Simulation summary

compound, functional, work of interfacial separation [J/m^2], closest atomic contact across the interface [Å], interface dipole [eV]
"HfO2 (001) (Pbca) deposited on BiGaO3 (100), coincidence cell 2", r²SCAN+rVV10, 2.25, 2.06, 2.17
GaAs (110) deposited on Ca3WO6 (010), r²SCAN+rVV10, 1.24, 1.90, 1.22